Calculated properties

Calculations on Pd6GaSb2 in P-62m with DFT-r2SCAN yield an ε2^inter(3 eV) of 11 and an ε2^inter(5 eV) of 6.9.
Calculations on Co1 Ga1 Ir2 in P4/mmm, No. 123 with DFT-r2SCAN yield an ε2^inter(3 eV) of 20 and an ε2^inter(5 eV) of 8.7.
Calculations on As1 S2 Sc4 Se1 in P2/m, No. 10 with DFT-r2SCAN yield an ε2^inter(3 eV) of 4.6 and an ε2^inter(5 eV) of 7.2.
Calculations on Ag6 Cl1 O8 Y1 in Fm-3m, No. 225 with DFT-r2SCAN yield an ε2^inter(0.5 eV) of 7.6, an ε2^inter(0.75 eV) of 5.9, an ε2^inter(1 eV) of 4.2, an ε2^inter(1.25 eV) of 2.5, an ε2^inter(1.5 eV) of 3.0 and an ε2^inter(2 eV) of 4.3.
With DFT-r2SCAN, we obtain for La3 Zr1 in I4/mmm, No. 139 an ε2^inter(0.5 eV) of 112, an ε2^inter(0.75 eV) of 84, an ε2^inter(1 eV) of 65, an ε2^inter(1.25 eV) of 45, an ε2^inter(1.5 eV) of 34 and an ε2^inter(2 eV) of 24.
With DFT-r2SCAN, we obtain for Au1 Fe4 Zr1 in F-43m, No. 216 an ε2^inter(3 eV) of 13 and an ε2^inter(5 eV) of 8.8.
Calculations on Sb2 Sc3 Te1 in P6_3/mmc, No. 194 with r2SCAN+rVV10 yield an ε2^inter(3 eV) of 12 and an ε2^inter(5 eV) of 8.1.
With DFT-r2SCAN, we obtain for Rh2 Y1 Zr1 in P4/mmm, No. 123 an ε2^inter(0.5 eV) of 57, an ε2^inter(0.75 eV) of 31, an ε2^inter(1 eV) of 24, an ε2^inter(1.25 eV) of 21, an ε2^inter(1.5 eV) of 17 and an ε2^inter(2 eV) of 12.